Calculated properties

Q: What does r2SCAN give for the D022 Al3Ti(112) / 2.4 O atoms per nm² / D022 Al3Ti(112) junction (listed from the bottom up, close-packed rows parallel, the two leads aligned) (remark: an idealized interface)?
A: The minimum O–Al separation is 1.79 Å and the minimum O–Ti separation is 1.96 Å.

Task: estimate the r2SCAN result for interstitial O diffusion in AlRh (space group Pm-3m) (at the highest saddle for diffusion in three dimensions, O next to 3 Al and 2 Rh).
Answer: d_min(O-Al) 1.82 Å, d_min(O-Rh) 2.01 Å, shortest distance from O to any Rh site of the undistorted host lattice 1.54 Å and O jump distance 2.11 Å

Task: estimate the r2SCAN result for the metal-to-metal interface of fcc Al(111) with an interfacial O dose of 14.5 × 10¹⁴ at/cm² (listed from the bottom up, close-packed rows parallel, the two leads twinned) (remark: an idealized interface).
Answer: minimum O–Al separation 1.80 Å

Task: estimate the r2SCAN result for the asymmetric 52.2° Σ75 (3 -4 0)/(2 -11 10) grain boundary of CsCl-type RuAl with interstitial oxygen (site ranked 115 of 127 from the most stable by a learned potential, 0.75 solute atoms per nm²).
Answer: minimum O–Al separation 1.81 Å and Voronoi volume of the O solute 8.6 Å³

Task: estimate the r2SCAN result for O migration by the interstitial mechanism in IrAl (space group Pm-3m) (at the highest saddle for diffusion in three dimensions, O next to 2 Al and 1 Ir) (remark: the real crystal is probably full of vacancies, unlike this ideal one).
Answer: d_min(O-Al) 1.73 Å, d_min(O-Ir) 2.12 Å, shortest distance from O to any Al site of the undistorted host lattice 1.55 Å and O jump distance 1.17 Å